Calculated properties

formula  space group  case  theory  remark  result
perovskite SrTiO3 with 2 Ca for Sr in 8 formula units  -  one quasi-random cell, stress-free, space group Pmm2, pseudocubic axes a ≤ b ≤ c  r²SCAN+rVV10  this method missed its lab check; the perovskite cell's tilts and polarity may come from its cation order; the cell is polar, so this may be a frozen ferroelectric's response; omits the quantum motion that keeps real SrTiO3 non-polar  soft-mode frequency along a 54 cm-1; soft-mode frequency along b 65 cm-1; soft-mode frequency along c 56 cm-1; soft-mode share of the ionic permittivity along a 0.85; soft-mode share of the ionic permittivity along b 0.84; soft-mode share of the ionic permittivity along c 0.58
amorphous 1:2:1 indium-gallium-zinc oxide  -  O atom (bonded to 1 In and 2 Ga; 2.92 Å from the defect) at an O vacancy (charge +2; the missing O was bonded to 1 In and 2 Ga; nearest metals Ga at 2.1 Å, In at 2.4 Å, Ga at 2.5 Å, Ga at 3.2 Å and Ga at 3.4 Å)  DFT (r2SCAN)  such values missed their lab check; a learned potential made the glass  quadrupole coupling C_Q of ¹⁷O 5.13 MHz; field-gradient asymmetry η 0.36
gaseous CrI  -  name: chromium monoiodide  ωB97M-V//ωB97X-D3(BJ)  -  I 5p share of the orbital emptied by vertical ionization 62 %; Cr 3d share of the orbital emptied by vertical ionization 36 %; root-mean-square radius of the orbital emptied by vertical ionization 1.8 Å
the reaction MoCl5* → MoCl4* + Cl* on Mo/N-terminated β-Mo2N(001)  -  -  harmonic transition-state theory on r²SCAN+rVV10//rev-vdW-DF2  the same calculation in rev-vdW-DF2 missed its lab check on barriers; may include the slab's own magnetism; it probably has a faster way to split  log10 of the forward rate constant in s⁻¹ (200 °C) 9.4; log10 of the forward rate constant in s⁻¹ (300 °C) 10.0; log10 of the forward rate constant in s⁻¹ (400 °C) 10.4; log10 of the backward rate constant in s⁻¹ (300 °C, per site at unit coverages) -0.5; log10 of the reaction probability per collision from the gas (300 °C) 0.0
Ru  P63/mmc  substitutional platinum  RPBE + defect scattering theory  -  residual resistivity in the dilute limit (averaged over directions) 1.26 μΩ cm per at.%
TS3 structure on the Ga–O cleavage pathway of GaF2(H2O)-OGa(OH)2(H2O) (a molecular model of Ga2O3) reacting with H3PO4 in water  -  3 further explicit waters, etchant at 1 mol/L, a path on which the metal first binds the new group; at this point: Ga-O breaks  B3LYP-D4/C-PCM  -  Ga-O distance (bond to the leaving group) 2.923 Å; magnitude of the imaginary frequency 95 cm-1
Si3Ge (space group P-4m2) with substitutional P occupying 2.08% of the Ge sublattice (2.5×10²⁰ atoms/cm³)  -  ordered alloy, periodically repeated neutral dopants, lattice constants fixed at the undoped r2SCAN values, no SOC  DFT (r2SCAN)  not checked against measurements; the sampled k-points may miss some valleys  Fermi level above the conduction band edge (undoped host with as many electrons in jellium) 0.252 eV
single Sr atom on freestanding 1H-MoS2 monolayer with two adjacent S vacancies in the top S layer  -  -  HSE06+rVV10 on r²SCAN+rVV10 geometries  the same calculation in r2SCAN+rVV10 missed its lab check  binding energy (at its deepest site, against the free atom, positive if bound) 4.38 eV; energy relative to the free atom (at the transition state for passing through) 3.30 eV; energy relative to an adatom on the pristine sheet (at its deepest site) -2.74 eV; energy relative to an adatom on the pristine sheet (at the transition state for passing through) 4.94 eV
gas-phase dissociative ionization e⁻ + MoCp(CO)3 → MoCp(CO)2 + CO⁺ + 2 e⁻  -  -  B2GP-PLYP-D3(BJ)//ωB97X-D3(BJ)  not checked against measurements  thermochemical threshold energy at 0 K 16.22 eV
distorted form of the adsorbate-free c-TaN(100) surface  -  surface Ta atom (bonded to H and 5 N; 0.5 Å below the adsorbate-free surface's top heavy atom; one of 3 alike) beside reacted trisilylamine (split into SiH2 (on N and Ta), 3 × H (on Ta) and H4NSi2 (on N and Ta)), adsorbed at an areal density of 0.65/nm²  PBEsol ΔSCF on r²SCAN+rVV10 geometries  its lab check passed, but had no case like this; the thin slab distorts; the surface is metastable, as it has a lower form; the slab is probably too thin, so it may be 0.4 eV off; other products may be lower  core-level Ta 4f7/2 binding-energy shift (relative to the substrate's own line) -0.46 eV
the gas-phase reaction Sr(nacnac)2 → Sr(nacnac) + nacnac  -  nacnac: N,N'-dimethyl-2,4-pentanediiminato  a collision-limit estimate on PBE0-D3(BJ)  not checked against measurements  log10 of an upper bound on the high-pressure rate constant in s⁻¹ (200 °C) -21.1; log10 of an upper bound on the high-pressure rate constant in s⁻¹ (300 °C) -13.8; log10 of an upper bound on the high-pressure rate constant in s⁻¹ (400 °C) -8.7
w-ZnO:Ca with Ca at 8.33% of cation sites  -  (0001) film, -3% biaxial strain, one Zn44Ca4O48 SQS  r²SCAN+rVV10  not checked against measurements  electromechanical coupling kt² 5.0 %
interstitial N in a stack of amorphous Al2O3 between Ru(0001) electrodes  -  1.1 Å from the electrode's outer plane at interface 1, 10.5×10¹³ per cm²  hybrid DFT (HSE06)  one site in one model; run without spin; only its sign was checked against measurements  shift of the electron barrier (positive if the effective work function rises) -0.02 eV
rocksalt MgO  -  sodium incorporated on the magnesium sublattice paired with a missing oxygen atom, most favourable atomic arrangement for each defect charge  DFT (r2SCAN)  the supercell may bias an open shell's anisotropy; not checked against measurements  lowest principal value of the elastic dipole (positive if it expands the crystal) (charge 0) 3.8 eV; middle principal value of the elastic dipole (positive if it expands the crystal) (charge 0) 7.4 eV; highest principal value of the elastic dipole (positive if it expands the crystal) (charge 0) 7.4 eV
gas-phase dissociative electron attachment e⁻ + tBuNHNH2 → CH3C(CH2)(CH3)NHNH2⁻ + H  -  parent molecule: tert-butylhydrazine  CCSD(T)//ωB97X-D3(BJ)  not checked against measurements  thermochemical threshold energy at 0 K 3.66 eV
dissociation of adsorbed PtCl into Pt and Cl adatoms on Si-terminated PtSi(011) (lattice constants b < a < c)  -  -  RPBE//rev-vdW-DF2  an earlier saddle may be higher  activation barrier from the adsorbed reactant 0.50 eV
rutile (TiO2)  -  aluminum incorporated on the titanium sublattice, charge 0, spin 1/2, about C1 symmetry, nucleus: O with 3 Ti at 1.95 to 1.96 Å, 2.73 Å from the atom with the most spin, mean of 2 alike  PBEsol on HSE06 geometries  -  isotropic ¹⁷O hyperfine coupling a -2.33 MHz; axial ¹⁷O hyperfine coupling b (A∥ = a + 2b) -5.42 MHz; quadrupole coupling eQVzz/h of ¹⁷O 1.14 MHz; net spin on the atom (in its Voronoi cell) 0.033 electrons
bare Cu(111) surface  -  reaction Hf(NMe2)4 → Hf(NMe2)3* + NMe2* (Hf(NMe2)4 = tetrakis(dimethylamido)hafnium) at a full inhibitor layer of methanethiol (bound by MeSH → CH3S* + ½ H2; 6.1 per nm²), surface cell area 1.48 nm²  r²SCAN+rVV10  a surface atom is drawn up, over an unknown barrier; an unconfirmed saddle  Bader charge of the reacting Cu atom at the transition state 0.62 e; Bader charge of the reacting Hf atom at the transition state 2.29 e; Bader charge of the reacting N atom at the transition state -1.21 e
unsupported (101) nanosheet comprising 6 cationic layers of t-Hf0.5Zr0.5O2 (P42/nmc)  -  indexed on a 3.6 × 3.6 × 5.2 Å cell, Hf and Zr in alternate planes, bare, doped with 2 Y for Hf and 1 O vacancy per 45 Å² cell, dopants in the second cation layer  r²SCAN on r²SCAN+rVV10 geometries  not checked against measurements  solution energy (taking up bixbyite Y2O3 and giving off monoclinic HfO2) -0.717 eV per Y; change on doping in the vacuum-level step (face near the dopants minus far face) -1.11 eV
C2HCl3⁺ → CCl2⁺ + CHCl (gas phase)  -  parent molecule: trichloroethylene  ωB97M-V//ωB97X-D3(BJ)  not checked against measurements; a ground state's spin is unsure  dissociation energy at 0 K 5.65 eV
Mo5 Si3  I4/mcm  (100) slab, outer planes as cut: Si2/Mo2/Mo2/Si2 at depths of 0.0/0.6/1.0/1.6 Å, axes: 9.7 × 9.7 × 4.9 Å  optB88-vdW//rev-vdW-DF2  not checked against measurements  work function 4.8 eV
amorphous 4:2:3 indium-gallium-zinc oxide  -  In atom (bonded to 5 O; 2.57 Å from the defect) at an O vacancy holding two H (charge +2; as one H on metal and a hydroxyl; the missing O was bonded to 3 In; nearest metals In at 2.0 Å, In at 2.2 Å, In at 2.2 Å, Ga at 3.0 Å and Zn at 3.1 Å)  LAK on r²SCAN geometries  such values missed their lab check, which had only other elements; a learned potential made the glass  quadrupole coupling C_Q of ¹¹⁵In -225 MHz
bare Si(100) slab with p(2×2) dimer buckling  -  C atom (bonded to H and 2 C, and to Si of the surface; one of 2 alike) of intact adsorbed pyrrole, adsorbed at an areal density of 0.85/nm²  r²SCAN on r²SCAN+rVV10 geometries  -  Bader charge of C (ground state) -0.60 e; Bader charge of C (with the core hole, counting its charge) -1.22 e; adsorbate's gain of Bader electrons with the core hole (which overstates the charge transfer) 0.52
free-standing α-Al2O3(0001) slab (corundum, R-3c) with 8 cation layers  -  hkl in the 4.8 × 4.8 × 13.0 Å cell setting, 2 HF/20 Å² adsorbed on each face  r²SCAN+rVV10  not checked against measurements  surface stress along the cell's 4.75 Å edge (positive if tensile) -0.13 N/m; surface stress perpendicular to the cell's 4.75 Å edge (positive if tensile) -1.14 N/m; magnitude of the shear surface stress along the cell's 4.75 Å edge 0.88 N/m
gas-phase reaction Zr(N(CH3)2)3Cp → Zr(N(CH3)2)3 + Cp  -  -  a collision-limit estimate on PBE0-D3(BJ) with Lindemann falloff  not checked against measurements  log10 of an upper bound on the rate constant in s⁻¹ (300 °C, in 100 Pa of N2) -15.3
reaction Al(CH3)2I* → Al(CH3)I* + CH3* on Al-terminated γ-TiAl(110)  -  -  optB88-vdW//rev-vdW-DF2  the same calculation in rev-vdW-DF2 missed its lab check; a reactant or product has no intact minimum  energy of the transition state relative to the gas-phase reactant -1.36 eV
the aqueous cleavage of the B-N bond of B(OH)2-NHB(NH2)2 (a cluster model of boron nitride) by HF with H3O⁺  -  3 further explicit waters, etchant at 1 mol/L, its parts already together, associative path  ωB97M-V/SMD//B3LYP-D4  this method missed its lab check  Gibbs energy of the product complex relative to the separated reactants (25 °C) -48.8 kJ/mol
(Zn, Ta)-codoped w-AlN with Zn on 25% and Ta on 12.5% of cation sites  -  zero pressure, single Al30Zn12Ta6N48 SQS realization, uniform (no nucleation or domain walls) switching through the layered hexagonal structure  HSE06 on r²SCAN+rVV10 geometries  not checked against measurements  switching barrier 159.7 meV per formula unit
cubic In2O3  -  aluminum incorporated on the indium sublattice, indium site having 6 oxygen neighbours, mean distance 2.18 Å, excess of spin-up over spin-down worth 1 μB at charge +1 and 0 μB at charge 0, charge +1 relaxed to a metastable form  HISS  the host itself traps this carrier about as well; this method missed its lab check  transition level above valence band (+1/0) 0.81 eV; transition level below conduction band (+1/0) 2.74 eV
ferroelectric orthorhombic ZrO2  -  interstitial carbon  r²SCAN with HSE06 band edges  a lower state may be missing; the host's gap may be too narrow  transition level above valence band (+4/+2) 2.63 eV; transition level below conduction band (+4/+2) 2.87 eV; transition level above valence band (+2/0) 3.20 eV; transition level below conduction band (+2/0) 2.30 eV; transition level above valence band (0/-1) 3.34 eV; transition level below conduction band (0/-1) 2.16 eV
the reaction Mo(cyclo[C(CHCH3)CHCHCHCHCH])(PhEt)* → Mo(PhEt)* + cyclo[C(CHCH3)CHCHCHCHCH]* on Mo(111)  -  PhEt: ethylbenzene  harmonic transition-state theory on RPBE//rev-vdW-DF2  the barrier may be too low, as DFT didn't follow the whole path  log10 of the forward rate constant in s⁻¹ (200 °C) 8.2; log10 of the forward rate constant in s⁻¹ (300 °C) 9.0; log10 of the forward rate constant in s⁻¹ (400 °C) 9.6; log10 of the backward rate constant in s⁻¹ (300 °C, per site at unit coverages) 2.2
electron-induced heterolysis WO2(NH2)2 → WO2(NH2)⁺ + NH2⁻ in the gas phase  -  -  r²SCAN-D4//ωB97X-D3(BJ)  not checked against measurements  thermochemical threshold energy at 0 K 12.30 eV